| Crystal | Symmetry | Case | Functional | Result |
|---|---|---|---|---|
| Co3GeS2Sn | R-3m | treated as non-magnetic | DFT-PBEsol | cell parameter a 5.110 Å; lattice constant c 12.99 Å; mass per unit volume 7.334 g/cc; avg. NN distance r_NN 2.270 Å |
| AlGaN2 | P3m1 | under biaxial strain of +0.5% in the (10-10) plane | DFT (LDA) | volume 11 Å³/atom |